F₄Pd (100) (Fdd2, no. 43), film thickness 6.9 Å / MACE-MPA-0+D3(BJ) (machine-learned potential) / γ_surf 0.6 J/m^2
In₂Ir₂Sr (100) (P4/nmm, no. 129), film thickness 4.5 Å / DFT-r2SCAN / γ_surf 0.8 J/m^2
AgCu₅Pt₄ (101) (P4/mmm, no. 123), film thickness 10.8 Å / DFT-PBEsol / γ_surf 2.0 J/m^2
Al₃CuGe₂Y₃ (10-10) (P-62m, no. 189), film thickness 12.0 Å / DFT-HSE06 (remark: doubtful: it includes the strain energy of another functional's geometry) / γ_surf 1.2 J/m^2
InTi₈ (001) (I4/mmm, no. 139), film thickness 3.9 Å / DFT-r2SCAN / γ_surf 1.7 J/m^2
CaClO₂Y (010) (C2/m, no. 12), film thickness 5.9 Å / DFT-PBEsol / γ_surf 0.8 J/m^2
Cl₆NbRb (11-20) (R-3, no. 148), film thickness 9.4 Å / PET-OMAD-S (machine-learned potential) / γ_surf 0.0 J/m^2
Ag₂CaMg₅ (100) (Immm, no. 71), film thickness 7.2 Å / rMS-RPBEl (remark: doubtful: it includes the strain energy of another functional's geometry) / γ_surf 0.7 J/m^2
Mg2Cd3STe4 (Cm), (010) surface, 9.0 Å film / DFT-PBEsol / γ_surf 0.3 J/m^2
GeMg₂Se₄ (101) (I-42m, no. 121), film thickness 5.2 Å / DFT-HSE06 / γ_surf 0.2 J/m^2
KHO (P21/c), (010) surface, 3.9 Å film / HSEsol (remark: doubtful: it includes the strain energy of another functional's geometry) / γ_surf 0.2 J/m^2
Fe₄Ga₄Y₃ (001) (I-43m, no. 217), film thickness 10.9 Å / DFT-r2SCAN (remark: doubtful: it includes the strain energy of another functional's geometry) / γ_surf 1.5 J/m^2
GeZr₂ (101) (I4/mcm, no. 140), film thickness 10.4 Å / DFT-PBEsol / γ_surf 2.0 J/m^2
AlAuTa₂ (110) (P4/mmm, no. 123), film thickness 6.0 Å / DFT-PBEsol / γ_surf 2.4 J/m^2
AlRh₃Zn₂ (010) (Cmmm, no. 65), film thickness 18.9 Å / DFT-r2SCAN / γ_surf 2.1 J/m^2
Mo₄Nb (101) (I4/m, no. 87), film thickness 8.6 Å / rev-vdW-DF2 (remark: doubtful: it includes the strain energy of another functional's geometry) / γ_surf 3.3 J/m^2